compound & symmetry & theory & remark & energy of mixing from DyVO4 and BiVO4 in the I41/amd structure [meV/atom] \\
\hline
Bi1 Dy1 O8 V2 & I$\bar{4}$m2 & PBEsol+U & doubtful: it includes the strain energy of another functional's geometry & 4.155 \\